[hybrid DFT (HSE06)] ZrTi2PdNi3P4 (Pm, monoclinic): density of states within about 0.4 eV of the Fermi level = 0.223 states/eV per atom
[DFT (r2SCAN)] Zr2V3Ir (P63/mmc), (10-10) surface, 8.9 Å film: work function = 3.6 eV
[OFR2] HfFe4Ge6 (I-42m, tetragonal) (remark: doubtful: it includes the strain energy of another functional's geometry): energy of formation = -0.2 eV/atom
[SevenNet-l3i5 (machine-learned potential)] Ag4Al (I4/m, tetragonal): elastic constant C44 = 20.19 GPa, Poisson's ratio (Hill average) = 0.423, longitudinal speed of sound in a polycrystal = 3.560 km/s, transverse speed of sound in a polycrystal = 1.297 km/s, elastic Debye temperature = 169.1 K
[r²SCAN+D3(BJ)] Rb4Ag2As2SeS7 (P1, triclinic), middle pair: interaction energy of the pair (negative for attraction) = -0.020 eV
[vdW-DF3-opt2] Sc2HfGa, (110) film, about 9 Å thick (on the ordered crystal's own axes), with In for the outermost Ga: density of states within about 0.2 eV of the Fermi level = 1.371 states/eV per atom
[DFT (r2SCAN)] Cd7HgSe7Te (Cm), neutral Se vacancy (site 5 of 7), 32-atom cell, from the pure elements: defect formation energy = 3.1 eV
[DFT (PBEsol)] Ni4AgS8 (F-43m, cubic), (001) facet, 14.4 Å film: surface energy = 0.3 J/m2
[DFT (r2SCAN)] Co2Al (Cmmm), (100) surface, 8.0 Å film: density of states within about 0.2 eV of the Fermi level = 0.526 states/eV per atom, spin polarisation near the Fermi level = -29.41 %, largest spin moment on one atom = 2.079 μB
[DFT (r2SCAN)] Hf2Zr4CO2 (C2/m, monoclinic): bulk modulus = 171 GPa
[PET-MAD-S 1.6 (machine-learned potential)] Sc2Ga5Al (Pbam), neutral Ga-on-Al antisite, 32-atom cell, from the pure elements: defect formation energy = 0.0 eV
[DFT (PBEsol)] Ni9InSn2 (P4/mmm), neutral Sn vacancy, 48-atom cell: density of states within about 0.4 eV of the Fermi level = 1.115 states/eV per atom, spin polarisation near the Fermi level = -21.26 %, net spin moment of the cell = 6.183 μB, largest spin moment on one atom = 0.336 μB
[r²SCAN+rVV10] La2ZnCrO6 (R-3, rhombohedral), neutral Cr vacancy, 40-atom cell: calculated widest gap near the Fermi level = 0.399 eV, calculated gap between filled and empty levels = 0.000 eV
[DFT (r2SCAN)] BaCu3S3 (R-3), neutral Ba interstitial, 28-atom cell: largest shift of a host atom = 0.052 Å
[hybrid DFT (HSE06)] Pb3Sn2Se2Te3 (R3m), (11-20) surface, 8.8 Å film: calculated band gap = 1.2 eV
[DFT (LDA)] In2AlN2P (Pm), Se substituting for P (next to 4 In), 1 in 4 (remark: doubtful: it includes the strain energy of another functional's geometry): substitution energy = -0.1 eV
[DFT (PBEsol)] Ta4Ga2C (Pbam), (100) surface, 7.2 Å film: calculated band gap = 0.0 eV
[PBEsol+DMFT] L12 FePd3 (Pm-3m), Pb substituting for Pd, 1 in 24: largest lasting moment of a d shell in the paramagnet = 3.002 μB, largest instantaneous moment of a d shell = 3.108 μB
[HSE03] CaAg2TeSe4 (Imma, orthorhombic): density of states within about 0.4 eV of the Fermi level = 0.248 states/eV per atom
[optB86b-vdW] WRu3 (I4/mmm, tetragonal), (100) facet, 9.5 Å film (remark: doubtful: it includes the strain energy of another functional's geometry): surface energy = 3.5 J/m2
[MACE-MPA-0 (machine-learned potential)] Ba2Sr2Se3Te (Pmmm, orthorhombic): volume = 36 Å³/atom
[optB88-vdW] MgCd3Ti4N8 (P1) (remark: doubtful: it includes the strain energy of another functional's geometry): energy of mixing from CdTiN2 and MgTiN2 in the Pna21 structure = 10.06 meV/atom
[DFT (r2SCAN)] CoTeBr (Pmmn, orthorhombic), ultrathin sheet, 1 layer: work function = 6.0 eV
[DFT (LDA)] TaNbC (P3m1), (11-20) surface, 4.7 Å film: calculated band gap = 0.0 eV